Simulation summary

An O atom (bonded to 1 In, 1 Ga and 1 Zn; 3.54 Å from the defect) at interstitial H (charge -1; as a hydroxyl; nearest metals Ga at 2.3 Å, In at 2.6 Å, Zn at 3.0 Å, Ga at 3.1 Å and In at 3.1 Å) in reduced-density amorphous InGaZnO$_4$ (ρ = 4.75 g cm⁻³) was studied in r²SCAN (remark: not checked against measurements; a learned potential made the glass; metals trap two of the electrons, and in HSE06 such forms are almost never as stable as charge +1; without the cell's charged background, about 0.2 eV higher per unit of positive charge; with the core hole its sign may differ), where its initial-state O 1s binding energy relative to the average for oxygen in the defect-free film equals -0.32 eV and its initial-state chemical shift of the O 1s XPS binding energy from the same atom's defect-free value equals -0.68 eV.